Computed values

Formula & Case & Method & Remark & Result \\
\hline
α-cristobalite SiO$_2$ (101) with silanol number α$_{OH}$ = 4.9 nm⁻² (single silanols) & C atom (in C6H15HfN2; bonded to 3 H and N; one of 2 alike) of the adsorbed product of the step O-Hf(NEtMe)3* → O-Hf(NEtMe)(NMeCHMe)* + HNEtMe (earlier: Hf(NEtMe)4 binds at O-H and loses NEtMe as HNEtMe), surface concentration Γ = 0.61 nm⁻² & HSE06 ΔSCF on r²SCAN+rVV10 geometries & its lab check passed, but had no case like this; the product may have lower forms & C 1s core ionization energy (relative to the vacuum level of the surface with no adsorbate, calibrated using one experimental peak) 290.52 eV \\
(2×1)-reconstructed Si(100) surface with each dimer atom capped by one H & C atom (in C9H17HfN2; bonded to 3 H and N; one of 4 alike) of the adsorbed product of the step Si-H* + HfCp(NMe2)3 → Si-Hf(C5H5)(NMe2)2* + HNMe2, surface concentration Γ = 0.85 nm⁻² & r²SCAN ΔSCF on r²SCAN+rVV10 geometries & its lab check passed, but had no case like this; the product may have lower forms & C 1s core ionization energy (relative to the vacuum level of the surface with no adsorbate, calibrated using one experimental peak) 290.72 eV \\
Ru(0001) with a quarter monolayer of atomic oxygen adsorbed at hcp hollows in a (2×2) arrangement & C atom (bonded to 3 H and C) of intact adsorbed RuCpEt(CO)2, surface concentration Γ = 0.99 nm⁻² & PBEsol ΔSCF on r²SCAN+rVV10 geometries & its lab check passed, but had no case like this; at best metastable, as a reacted form is lower; the hole is probably overscreened in this small cell & C 1s binding energy (referenced to the Fermi level, calibrated to one measured line) 284.65 eV \\
clean α-Al$_2$O$_3$(0001) & C atom (bonded to 4 F) of intact adsorbed CF4, surface concentration Γ = 0.73 nm⁻² & PBEsol ΔSCF on r²SCAN+rVV10 geometries & its lab check passed, but had no case like this; less sure, as electrons probably drifted into a level that the hole pulls down & C 1s core ionization energy (relative to the vacuum level of the surface with no adsorbate, calibrated using one experimental peak) 301.07 eV \\